First-principles data

| Formula | Space group | System | Theory | Remark | Calculated band gap reduction [eV] | Valence band edge shift with respect to the perfect crystal [eV] | Conduction band minimum relative to that of the pristine bulk [eV] |
|---|---|---|---|---|---|---|---|
| SiC | F-43m | (111) coherent twin boundary, periodic rotation twins 36 Å apart, stretched 3% perpendicular to the twin plane, work against the corresponding constant stress counted | HSE06 on r2SCAN geometries | not checked against measurements; a shift away from the gap comes only from the repetition; not converged with the faults' spacing | -0.055 | 0.015 | 0.070 |